First-principles data

1. CoRuPd₄Al₆ in I4/mmm, tetragonal: r2SCAN+rVV10 (remark: doubtful: the cell and its end members may not have kept one structure) ΔE_mix vs. P4/mmm CoPd₂Al₃ and P4/mmm RuPd₂Al₃ 8.572 meV/atom